Calculated properties

## Cs2SrCd2S4 (C2/m, no. 12)
DFT-LDA results
remark: doubtful: it includes the strain energy of another functional's geometry
enthalpy of formation: -1.3 eV per atom

## Pb5Sn3 (R3m, no. 160)
AM05 results
enthalpy of formation: 0.2 eV per atom

## LiGaSeS (I2_12_12_1, no. 24)
DFT (PBEsol) results
enthalpy of formation: -1.0 eV per atom

## Ca3GeS4 (Pmm2, no. 25)
DFT-LDA results
enthalpy of formation: -1.9 eV per atom

## BaSiCl5F (I4mm, no. 107)
DFT (PBEsol) results
enthalpy of formation: -1.9 eV per atom

## CaCrOS (Cmc2_1, no. 36)
HSE06 hybrid DFT results
remark: doubtful
enthalpy of formation: -1.9 eV per atom

## Mo4CoSi (I422, no. 97)
MACE-MPA-0 (machine-learned potential) results
enthalpy of formation: -0.2 eV per atom

## K2MnF2Cl4 (I4/mmm, no. 139)
WC results
enthalpy of formation: -1.8 eV per atom

## TiPd2Zn (I4/mmm, no. 139)
revTPSS results
enthalpy of formation: -0.6 eV per atom

## BaMn2P2 (P-3m1, no. 164)
PET-OMat-S (machine-learned potential) results
enthalpy of formation: -0.6 eV per atom

## LuGaSe2 (R-3m, no. 166)
DFT (PBEsol) results
enthalpy of formation: -1.2 eV per atom

## NbV2SiC4 (P3m1, no. 156)
DFT (PBEsol) results
enthalpy of formation: 0.1 eV per atom

## Ga4P3N (R3m, no. 160)
HSE06 hybrid DFT results
remark: doubtful: it includes the strain energy of another functional's geometry
enthalpy of formation: -0.3 eV per atom

## CuAgHgSnS4 (I-4, no. 82)
HSE06 hybrid DFT results
enthalpy of formation: -0.4 eV per atom

## Ti4AlAsN2 (P-6m2)
r2SCAN meta-GGA results
enthalpy of formation: -1.3 eV per atom

## CoNi3F4Br4 (Cm, no. 8)
rVV10 results
remark: not the ground state
enthalpy of formation: -1.2 eV per atom

## Sr2TiNbO6 (I4/m, no. 87)
DFT (PBEsol) results
enthalpy of formation: -3.1 eV per atom

## Hf2WSn3 (R-3m, no. 166)
mBEEF results
enthalpy of formation: 0.2 eV per atom

## MgYIr2Ge2 (P-3m1, no. 164)
r2SCAN meta-GGA results
enthalpy of formation: -0.7 eV per atom

## La2YLuO6 (P2_1/c, no. 14)
MACE-MPA-0+D3(BJ) (machine-learned potential) results
enthalpy of formation: -3.8 eV per atom

## AcAg2BSe2S2 (C2)
r2SCAN meta-GGA results
enthalpy of formation: -0.9 eV per atom

## In2AlGa3Sb6 (P1, no. 1)
r²SCAN+D3(BJ) results
remark: doubtful: it includes the strain energy of another functional's geometry
enthalpy of formation: -0.2 eV per atom

## Hf2NbRu2Cu (P4mm, no. 99)
WC results
remark: doubtful: it includes the strain energy of another functional's geometry
enthalpy of formation: -0.4 eV per atom

## ScBiS2 (C2/c)
HSE06 hybrid DFT results
enthalpy of formation: -1.4 eV per atom